Simulation summary

ZnSnVF6 (space group #163); r²SCAN+U and HSE06; static relative permittivity: 18.1
Li2UBr6 (space group P-31c); r²SCAN+rVV10 and PBEsol+U; static relative permittivity: 7.3
K2AuAsS4 (space group #11); r²SCAN and r²SCAN+rVV10; static relative permittivity: 8.6
BaAg2SiSe4 (space group #121); r²SCAN and r²SCAN+rVV10 (remark: has imaginary modes); static relative permittivity: 10.6
FePS (space group #14); DFT (r2SCAN); static relative permittivity: 28.2
cubic perovskite rubidium cadmium fluoride; DFT (r2SCAN); static relative permittivity: 11.9
Cs2Sn(IO3)6 (space group R-3); DFT (r2SCAN); static relative permittivity: 10.0
Ca5Ge3O11 (space group P-1); DFT (r2SCAN); static relative permittivity: 11.0
Y3VO6 (space group #148); r²SCAN+U and HSE06; static relative permittivity: 12.3
Cs2Mg(SCN)4·2H2O (space group #15); r²SCAN and r²SCAN+rVV10; static relative permittivity: 5.5
ordered Hg0.5Cd0.5Te (space group #62); r²SCAN and r²SCAN+rVV10; static relative permittivity: 11.0
RhSeF (space group #156); r²SCAN and r²SCAN+rVV10; static relative permittivity: 15.4